DFT results

Q: What does DFT-PBEsol give for a neutral nickel-on-platinum antisite defect (Ni_Pt) in CoPtNi₃ (space group I4mm, No. 107) (25 atoms per supercell)?
A: The density of states within about 0.4 eV of the Fermi level is 1.398 states/eV per atom, the spin polarisation near the Fermi level is -57.69 %, the net spin moment of the cell is 19.67 μB and the largest spin moment on one atom is 1.785 μB.

Task: estimate the PBEsol+DMFT result for Ru₂IrCo (space group P6̄m2, No. 187).
Answer: largest lasting moment of a d shell in the paramagnet 0.492 μB and largest instantaneous moment of a d shell 1.584 μB

Measurements on bulk Rh (phase not stated) find a band gap of 0 eV (a metal, no gap).
Task: estimate the rVV10 result for the (0001) surface of Rh (space group R-3m) (19.6 Å film).
Answer: calculated band gap 0.00 eV

Task: estimate the PET-MAD-S 1.6 (machine-learned potential) result for Mg₂Au₄AgAl (space group R3̄m, No. 166).
Answer: bulk modulus 99 GPa

Q: What does DFT (LDA) give for a neutral copper interstitial defect (Cuᵢ) in Co₄B₆O₁₃ (space group I4̄3m, No. 217) (46 atoms per supercell) (remark: not the ground state)?
A: The net spin moment of the cell is 23 μB and the largest spin moment on one atom is 2.479 μB.

Task: estimate the MACE-MPA-0 (machine-learned potential) result for Ca₂CoNiO₂ (space group I4̄2m, No. 121).
Answer: volume 16.0 Å³/atom

Q: What does HISS+SOC give for a (100)-oriented CaZrV₂O₈ surface (space group I4̄m2, No. 119) (3.5 Å thick)?
A: The ionization energy is 8.84 eV.

Q: What does optB88-vdW give for phosphorus at the nitrogen position (P_N) (next to 3 Ca, 2 Hf and 1 Ta) in Ca₂HfTaN₄ (space group P2/m, No. 10) (sublattice concentration 1/16)?
A: The density of states within about 0.4 eV of the Fermi level is 0.211 states/eV per atom.

Q: What does DFT-r2SCAN give for manganese at the copper position (Mn_Cu) in chalcopyrite CuBS₂ (sublattice concentration 1/8)?
A: The lattice constant a is 5.012 Å, the lattice constant c is 9.020 Å, the mean distance from the doped site to its 4 nearest neighbours is 2.302 Å and the change in volume per atom is 0.633 %.

Q: What does MS1 give for In₇P₂As₂Sb₃ (space group Cm, No. 8)?
A: The calculated gap between filled and empty levels is 0.000 eV.

Q: What does DFT-HSE06 give for a (001)-oriented YbCoO₃ surface (space group Pnma, No. 62) (10.0 Å thick) (remark: 4f levels left out)?
A: The ionization energy is 6.87 eV.

Q: What does DFT-HSE06 give for a (010)-oriented Sc₂Te₃ surface (space group C2/c, No. 15) (12.2 Å thick)?
A: The calculated band gap is 1.48 eV.

Q: What does DFT-PBEsol give for Fe₂Zn₂OTe₃ (space group P222₁, No. 17)?
A: The lattice constant a is 5.314 Å, the lattice constant b is 11.92 Å and the lattice constant c is 5.330 Å.

Task: estimate the DFT-PBEsol result for zinc at the cadmium position (Zn_Cd) (site 4 of 7) in Cd₇S₆Se (space group P1, No. 1) (sublattice concentration 1/14).
Answer: substitution energy -0.25 eV

Task: estimate the HSE06+D3(BJ) result for a 2D form of Po₃Bi₂ (space group R3̄m, No. 166) (thickness of 3 layers).
Answer: electron affinity 4.59 eV

Q: What does DFT-r2SCAN give for Pt substituting for Rh in Zr4RhCu3 (space group R-3m) (1 in 4)?
A: The lattice constant a is 4.610 Å, the lattice constant c is 22.75 Å, the mean distance from the doped site to its 8 nearest neighbours is 2.843 Å and the change in volume per atom is 0.415 %.

Q: What does MACE-MPA-0 (machine-learned potential) give for Sr4SiGeO8 (space group F222)?
A: The shear modulus (Hill average) is 33.70 GPa, the Young's modulus (Hill average) is 88.87 GPa, the highest zone-centre vibration of the computed cell is 850.0 cm⁻¹, the energy of mixing from Sr2GeO4 and Sr2SiO4 in the Fddd structure is 2.555 meV/atom, the Poisson's ratio (Hill average) is 0.319 and the longitudinal speed of sound in a polycrystal is 5.462 km/s.

Task: estimate the r²SCAN+rVV10 result for a (110)-oriented Ni₂Ge₃O₈ surface (space group C2/m, No. 12) (9.8 Å thick).
Answer: ionization energy 6.61 eV

Task: estimate the optB88-vdW result for a neutral aluminum vacancy defect (Vac_Al) (site 3 of 3) in Sc₄Al₃N₇ (space group Cm, No. 8) (42-atom host supercell, chemical potentials taken from the elemental phases) (remark: doubtful: it includes the strain energy of another functional's geometry).
Answer: formation energy 7.25 eV

Q: What does HSEsol give for a (112̄0)-oriented LiSn₃BiTe₅ surface (space group R3m, No. 160) (8.8 Å thick)?
A: The ionization energy is 4.87 eV.

Task: estimate the DFT-HSE06 result for a neutral indium-on-antimony antisite defect (In_Sb) (site 1 of 3) in In₄AsSb₃ (space group P3m1, No. 156) (32 atoms per supercell).
Answer: density of states within about 0.4 eV of the Fermi level 0.132 states/eV per atom

Task: estimate the rev-vdW-DF2 result for the (010) surface of La2GaAl5 (space group Amm2) (6.6 Å film).
Answer: work function 3.55 eV

Q: What does DFT-HSE06 give for a (101̄0)-oriented Sc₃PdAl₃Si₂ surface (space group P6̄2m, No. 189) (11.4 Å thick)?
A: The calculated band gap is 0.00 eV.

Task: estimate the WC result for a (110)-oriented NbW₃ surface (space group Fm3̄m, No. 225) (6.7 Å thick) (remark: doubtful: it includes the strain energy of another functional's geometry).
Answer: surface energy 3.56 J/m2

Task: estimate the PET-MAD-S 1.6 (machine-learned potential) result for KNa₂Ga₃Te₆ (space group C2/m, No. 12).
Answer: formation energy -0.58 eV/atom

Task: estimate the DFT-PBEsol result for scandium at the magnesium position (Sc_Mg) in Sr₃Mg₂Cu₂As₄ (space group P3̄m1, No. 164) (sublattice concentration 1/8).
Answer: substitution energy -0.17 eV

Q: What does GFN1-xTB (tight binding) give for Ti₃NbS₈ (space group P3̄m1, No. 164) (remark: doubtful: it relaxed to a cell whose proportions differ from the given one's by over 8%)?
A: The volume is 16.6 Å³/atom.

Q: What does DFT-HSE06 give for a (001)-oriented RbSrCl₃ surface (space group Pnma, No. 62) (15.2 Å thick)?
A: The surface energy is 0.24 J/m2.

Q: What does DFT-PBEsol give for antimony at the sulfur position (Sb_S) (site 3 of 3) in HfS₃ (space group P2₁/m, No. 11) (sublattice concentration 1/24) (remark: doubtful: it includes the strain energy of another functional's geometry)?
A: The substitution energy is 3.75 eV.

Q: What does DFT (LDA) give for cobalt at the carbon position (Co_C) in CN (space group Pnnm, No. 58) (sublattice concentration 1/16) (remark: doubtful)?
A: The calculated widest gap near the Fermi level is 1.014 eV.

Task: estimate the DFT-r2SCAN result for a neutral hydrogen interstitial defect (Hᵢ) in GeSi₃C₃Sn (space group P3m1, No. 156) (48-atom host supercell, chemical potentials taken from the elemental phases) (remark: doubtful: the cells may differ in a second way, such as a distortion that only some of them made, so their differences needn't come from the stated change).
Answer: formation energy 0.57 eV

Task: estimate the r²SCAN+rVV10 result for the (11-20) surface of CoNiCu3 (space group R3m) (5.0 Å film).
Answer: work function 4.44 eV